Calculations on an ordered monolayer of the alkene C10H20 (Si-H* + R-CH=CH2 → Si-CH2CH2R*, R = octyl) on H:Si(100)-(2×1) with one Si–H bond per dimer atom (surface density 3.38 molecules per nm², 2 in each cell) with rev-vdW-DF2 (remark: this kind of calculation missed its lab check; such tilts were far too large) yield a mean chain tilt from the substrate normal of 57 degrees.